DFT results

When the tetragonal Al2AuPtCa(100) surface in P4/nmm (8.6 Å thick film) is calculated with optB88-vdW (remark: doubtful), the density of states within about 0.2 eV of the Fermi level is 0.589 states/eV per atom. We ran r2SCAN on AgZn4 in Immm and found that its density of states within about 0.2 eV of the Fermi level is 0.234 states/eV per atom. When a (100)-oriented slab of ZrPdAs2 (around 8 Å in thickness, indices relative to the ordered structure's axes, outermost Pd exchanged for Pt) is calculated with WC, the density of states within about 0.2 eV of the Fermi level is 0.666 states/eV per atom. When an ultrathin sheet of rhombohedral niobium disulphide in R-3m (layer number N = 1) is calculated with r2SCAN+D3(BJ), the density of states within about 0.2 eV of the Fermi level is 0.620 states/eV per atom. We ran HSEsol on the (010) surface of La2PtPd2 in Immm (13.3 Å film) and found that its density of states within about 0.2 eV of the Fermi level is 0.587 states/eV per atom. We ran WC on orthorhombic Al3NiRh2Zr2Hf in Amm2 and found that its density of states within about 0.2 eV of the Fermi level is 0.533 states/eV per atom. When monoclinic SnAg5 in C2/m is calculated with HISS, the density of states within about 0.2 eV of the Fermi level is 0.202 states/eV per atom. We ran r2SCAN+D3(BJ) on hexagonal SnGe in P63/mmc and found that its density of states within about 0.2 eV of the Fermi level is 0.018 states/eV per atom. When orthorhombic CdCu2Nd2 in Cmmm is calculated with PBEsol+U, the density of states within about 0.2 eV of the Fermi level is 0.925 states/eV per atom, the spin polarisation near the Fermi level is 28.29 % and the largest spin moment on one atom is 2.967 μB. We ran r2SCAN on the tetragonal Zn5CuAg4(110) surface in P4/mmm (8.3 Å thick film) (remark: doubtful) and found that its density of states within about 0.2 eV of the Fermi level is 0.207 states/eV per atom. We ran LDA on the (100) surface of Hf2IrSi2 in P4/mbm (12.4 Å film) and found that its density of states within about 0.2 eV of the Fermi level is 0.356 states/eV per atom. When the hexagonal Sc2GeN(11-20) surface in P63/mmc (8.0 Å thick film) is calculated with optPBE-vdW, the density of states within about 0.2 eV of the Fermi level is 0.659 states/eV per atom.